* P63/mmc MoTe2(0001) on Fm-3m Rb2O(111): r²SCAN+rVV10 with HSE06 band edges hole barrier from the film into the substrate -0.269 eV, electron barrier from the substrate into the film -1.81 eV
* bilayer Co₂SbTe₂: r²SCAN+rVV10 (remark: this method failed a lab check: work of separation) separation work 0.574 J m-2
* wurtz-stannite Cu₂HgSiSe₄(110) with a hexagonal WS₂(0001) overlayer: r²SCAN+rVV10 with HSE06 band edges hole barrier from the film into the substrate 0.00224 eV, electron barrier from the substrate into the film 0.466 eV
* C2/m NbTe2(10-1) on C2221 Y3TaO7(010), fit 2: r²SCAN+rVV10 minimum atom–atom distance between film and substrate 1.88 Å, interface dipole 0.898 eV
* cubic HfPdSn(100)/zircon-type ZrSiO₄(100): r²SCAN+rVV10 interface separation energy 1.38 J m-2, minimum atom–atom distance between film and substrate 2.20 Å, interface dipole 0.0232 eV
* P63/mmc Mo2GaC(0001) on I41/a SrZnF4(101): r²SCAN+rVV10 with HSE06 band edges (remark: this method failed a lab check: a barrier's change between two metals on one substrate) n-type Schottky barrier height 2.46 eV, p-type Schottky barrier height 5.20 eV
* P-3m1 SrZn2P2(10-11) on I4/mmm Ba2ZnN2(001), fit 2: r²SCAN+rVV10 interface separation energy 1.20 J m-2, minimum atom–atom distance between film and substrate 2.03 Å, interface dipole 2.44 eV
* solid solution of chromium in aluminum at a temperature of 600 K: r2SCAN free energy of solute segregation to grain boundaries -0.045 eV, segregation energy at the most favourable site -0.170 eV, solute misfit volume -3.42 Å3
* Pm-3m MgAg(110) on P-4m2 Si3Ge(112) [diamond structure (110)]: r²SCAN+rVV10 minimum atom–atom distance between film and substrate 2.59 Å, interface dipole -0.680 eV
* CrB-type TaB(010)/rhombohedral BaSnF₆(101̄0): r²SCAN+rVV10 (remark: this method failed a lab check: work of separation) interface separation energy 2.52 J m-2
* cubic Nb₃Pt(110)/orthorhombic Ir₂Si(010): r²SCAN+rVV10 interface separation energy 5.34 J m-2, minimum atom–atom distance between film and substrate 2.66 Å, interfacial contact potential -1.17 eV
* hexagonal InGaO₃(0001) with a hexagonal ZnO(0001)A overlayer: r²SCAN+rVV10 with HSE06 band edges hole barrier from the film into the substrate 0.672 eV, electron barrier from the substrate into the film -0.104 eV
* rock-salt MgO(100)/tetragonal AgLaOS(102): r²SCAN+rVV10 interface separation energy 0.824 J m-2, minimum atom–atom distance between film and substrate 2.06 Å, interface dipole -0.634 eV
* Fm-3m BaO(100) on I-43m Ca4Al6O13(100): r²SCAN+rVV10 with HSE06 band edges hole barrier from the film into the substrate 1.69 eV, electron barrier from the substrate into the film -0.684 eV
* P-6m2 MoP(10-11) on Fm-3m Li2O(111), fit 2: r²SCAN+rVV10 with HSE06 band edges (remark: this method failed a lab check: a barrier's change between two metals on one substrate) n-type Schottky barrier height 3.39 eV, p-type Schottky barrier height 3.28 eV
* BAs(001) contacted by RuO₂: r2SCAN interface energy per unit area -3.24 J m-2
* monoclinic As₂S₃(010) with a trigonal CaMg₂N₂(101̄1) overlayer: r²SCAN+rVV10 with HSE06 band edges hole barrier from the film into the substrate 1.49 eV, electron barrier from the substrate into the film 2.09 eV
* I-4 Hg2GeSe4(001) on Fd-3m Co3O4(100): r²SCAN+rVV10 interface separation energy 1.20 J m-2, minimum atom–atom distance between film and substrate 1.86 Å, interface dipole -0.976 eV
* Ta₃Nb gate on a-ZrO₂: r2SCAN (remark: a learned potential made the glass) work function of the separated electrode 3.97 eV, unrelaxed work of separation 3.55 J m-2
* α-Ta(110)/trigonal La₂O₂S(0001) contact, coincidence cell 2: r²SCAN+rVV10 with HSE06 band edges (remark: this method failed a lab check: a barrier's change between two metals on one substrate) n-type Schottky barrier height 0.685 eV, p-type Schottky barrier height 3.40 eV
* Nb2Mo [I4/mmm], (001) surface: r2SCAN vacuum work function 3.8 eV
* amorphous Al0.6Si0.4O1.03N0.44 on 4H-SiC: r²SCAN with hybrid band edges (remark: a learned potential made the glass) hole injection barrier 2.00 eV
* Sr₃(AsO₄)₂ [R3̄m]: r²SCAN+rVV10 mean atomic volume 14 Å3/atom
* orthorhombic Ru₂Si(010)/vacancy-ordered double perovskite Cs₂ZrCl₆(110): r²SCAN+rVV10 minimum atom–atom distance between film and substrate 2.49 Å, interface dipole 0.943 eV